* wurtzite GaN with Sr on 12.5% of the cation sites and Hf on 12.5% of the cation sites, stress-free, one quasi-random Ga36Sr6Hf6N48 cell, lowest unconstrained path found for polarization reversal in 48 formula units: r²SCAN+rVV10 (remark: not checked against measurements) ferroelectric switching barrier 65.9 meV per formula unit
* Na/In co-substituted wurtzite ZnO with cation-site fractions of 8.33% Na and 8.33% In, stress-free, one quasi-random Zn40Na4In4O48 cell, uniform polarization reversal through the layered hexagonal structure: HSE06 on r²SCAN+rVV10 geometries (remark: not checked against measurements) ferroelectric switching barrier 83.3 meV per formula unit
* Zn$_{0.67}$Mg$_{0.33}$O (wurtzite), Ca content 8.33% of cation sites, stress-free, one quasi-random Zn28Mg16Ca4O48 cell, uniform polarization reversal through the layered hexagonal structure: r2SCAN (remark: not checked against measurements) ferroelectric switching barrier 48.7 meV per formula unit, reaction energy of polarization switching, E$_{final}$ − E$_{initial}$, without dopant rearrangement 0.1 meV per formula unit, half of the polarisation reversal 2P_s along the c-axis 77.4 μC cm⁻²
* polar orthorhombic (Pca21) ZrO$_2$ with Ce on 12.5% of the cation sites, (111) film at -2% biaxial strain, one quasi-random Zr28Ce4O64 cell, uniform polarization reversal with the polar and spacer layers swapping roles: r²SCAN+rVV10 (remark: not checked against measurements) ferroelectric switching barrier 13.6 meV per formula unit, reaction energy of polarization switching, E$_{final}$ − E$_{initial}$, without dopant rearrangement 5.9 meV per formula unit, half of the polarisation reversal 2P_s along the c-axis 48.8 μC cm⁻², out-of-plane spontaneous polarization 29.1 μC cm⁻²
* o-ZrO$_2$ (Pca2_1) anion-codoped with N (1.56% of the anion sites) and H (1.56% of the anion sites), stress-free, Zr32O62NH cell, uniform polarization reversal with oxygen crossing the cation planes, through Pbcm: r²SCAN+rVV10 (remark: not checked against measurements) ferroelectric switching barrier 128.3 meV per formula unit, reaction energy of polarization switching, E$_{final}$ − E$_{initial}$, without dopant rearrangement 4.5 meV per formula unit, half of the polarisation reversal 2P_s along the c-axis 66.2 μC cm⁻²
* polar orthorhombic (Pca21) ZrO$_2$ with Sn on 6.25% of the cation sites, (001) film at 0% biaxial strain, one quasi-random Zr30Sn2O64 cell, uniform polarization reversal with oxygen crossing the cation planes, through Pbcm: r2SCAN (remark: not checked against measurements) ferroelectric switching barrier 146.9 meV per formula unit, reaction energy of polarization switching, E$_{final}$ − E$_{initial}$, without dopant rearrangement 0.2 meV per formula unit, half of the polarisation reversal 2P_s along the c-axis 71.0 μC cm⁻²
* Ba-doped polar orthorhombic Hf$_{0.5}$Zr$_{0.5}$O$_2$ (Pca2₁) with Ba on 3.12% of cation sites and charge-compensating vacancies on 1.56% of O sites, (001) film at 0% biaxial strain, one quasi-random Zr16Hf15BaO63 cell, lowest unconstrained path found for polarization reversal in 32 formula units: PBEsol (remark: not checked against measurements; the path passes a structure below both polar states) ferroelectric switching barrier 22.4 meV per formula unit
* (Mg, Hf)-codoped wurtzite AlN (12.5% and 12.5% of cation sites, respectively) with consecutive basal planes filled in turn by the dopants, stress-free, Al36Mg6Hf6N48 cell, uniform polarization reversal through the layered hexagonal structure: LDA (remark: not checked against measurements) ferroelectric switching barrier 139.9 meV per formula unit, reaction energy of polarization switching, E$_{final}$ − E$_{initial}$, without dopant rearrangement -0.1 meV per formula unit, half of the polarisation reversal 2P_s along the c-axis 128.5 μC cm⁻²